DFT (r2SCAN) gives the (100) surface of YbSb2S4 [Pnma] (ending in S over YbS and Sb) a surface energy of 0.20 J/m².
r²SCAN+rVV10 gives the (100) surface of Ag₃TaTe₄ [P-43m] (half a plane of Ag termination above 2 Te) a surface energy of 0.40 J/m².
DFT (r2SCAN) predicts that the (10-11) surface of Ba₂Mg₁₇ [R-3m] (half a plane of Mg termination above BaMg₂) has a surface energy of 0.66 J/m².
r²SCAN+rVV10 predicts that the (101) surface of ZrSeS₂ [P2₁/m] (S termination above Se) has a surface energy of 0.39 J/m².
DFT (r2SCAN) predicts that the (001) surface of Tm₂Mo₃Si₄ [P2₁/c] (half a plane of Mo termination above Tm) has a surface energy of 2.28 J/m².
DFT (r2SCAN) predicts that the (101) surface of UPdGe [Pnma] (PdGe termination above U₂PdGe) has a surface energy of 1.30 J/m².
DFT (r2SCAN) gives the (100) surface of TiNiP [Pnma] (ending in Ti over Ni) a surface energy of 2.31 J/m².
DFT (r2SCAN) predicts that the (100) surface of PdP2 [C2/c] (ending in P over Pd) has a surface energy of 1.14 J/m².
r²SCAN+rVV10 gives the (021) surface of SrAl2SiS6 [C2/c] (ending in Al over AlS4) a surface energy of 0.43 J/m².
r²SCAN+U gives the (001) surface of goethite (iron oxyhydroxide) [Pnma] (H termination above half a plane of O, half a plane of O and Fe) a surface energy of 1.17 J/m². As measured, FeO(OH) (lepidocrocite (γ), Cmcm) has a mean surface energy of 0.62 J/m² (surface enthalpy, unhydrated surface).
DFT (r2SCAN) predicts that the (100) surface of Ca₃Ga₅ [Cmcm] (Ca₃Ga₅ termination above Ca₃Ga₅) has a surface energy of 0.99 J/m².
r²SCAN+rVV10 gives the (010) surface of Au₂TiTe₃ [C2/m] (Au₂TiTe₃ termination above Au₂TiTe₃) a surface energy of 0.46 J/m².
r²SCAN+rVV10 gives the (100) surface of LaAuBi₂ [P4/nmm] (LaAuBi₂ termination above LaAuBi₂) a surface energy of 0.89 J/m².
DFT (r2SCAN) gives the (001) surface of Ca₅In₂N₄ [Cmce] (In termination above Ca) a surface energy of 0.86 J/m².
DFT (r2SCAN) gives the (11-20) surface of CdGaPS [R3m] (ending in CdGaPS over CdGaPS) a surface energy of 0.60 J/m².
DFT (r2SCAN) predicts that the (100) surface of Ru₅Si₃ [Pbam] (half a plane of Ru termination above half a plane of Ru and Si) has a surface energy of 2.53 J/m².
DFT (r2SCAN) gives the (100) surface of Ru2Si [C2/m] (ending in Ru over Si) a surface energy of 2.83 J/m².
DFT (r2SCAN) gives the (001) surface of Y₄Zr₃O₁₂ [P-1] (2 O termination above Zr) a surface energy of 1.38 J/m².
DFT (r2SCAN) gives the (102) surface of Magnéli phase V₆O₁₁ (V₂O₂ termination above O) a surface energy of 1.14 J/m².
DFT (r2SCAN) predicts that the (100) surface of C16 copper dialuminide (half a plane of Cu termination above Al) has a surface energy of 1.50 J/m².
DFT (r2SCAN) predicts that the (131) surface of V₂FePt₃ [Cmmm] (V₂FePt₃ termination above V₂FePt₃) has a surface energy of 2.09 J/m².
r²SCAN+rVV10 predicts that the (0001) surface of Bi2SbTe3 [P-3m1] (ending in Te over Bi, Te, Bi, Te and Sb) has a surface energy of 0.16 J/m².
DFT (r2SCAN) predicts that the (001) surface of Sc₂Sb [P4/nmm] (Sc termination above Sb) has a surface energy of 0.84 J/m².
DFT (r2SCAN) gives the (311) surface of Y₂ZnO₄ [C2/m] (2 Y termination above ZnO₄) a surface energy of 1.00 J/m².
DFT (r2SCAN) gives the (310) surface of Ba₄B₂ON₄ [Cmce] (N termination above Ba) a surface energy of 0.71 J/m².
r²SCAN+U+rVV10 gives the (100) surface of C₃H₉Cl₃MnN₂O₂ [Pca2₁] (H termination above H) a surface energy of 0.19 J/m².
DFT (r2SCAN) gives the (103) surface of MgMn2Se3 [Immm] (ending in MgMn2Se3 over MgMn2Se3) a surface energy of 0.39 J/m².
r²SCAN+rVV10 predicts that the (100) surface of BaAgScTe3 [P21/m] (ending in Ag over Te) has a surface energy of 0.62 J/m².
r²SCAN+U predicts that the (01-15) surface of Ca4MnF10 [R-3m] (ending in 5 F over Ca4Mn) has a surface energy of 0.47 J/m².
r²SCAN+rVV10 predicts that the (001) surface of AgOCN [P21/m] (ending in O over C and N) has a surface energy of 0.37 J/m².
DFT (r2SCAN) gives the (111) surface of Cu₂MnAl Heusler alloy [Fm-3m] (half a plane of Mn termination above Cu) a surface energy of 1.89 J/m².
r²SCAN+U predicts that the (01-11) surface of FeAl₂F₉ [P-3m1] (half a plane of F termination above FeAl₂F₆) has a surface energy of 0.85 J/m².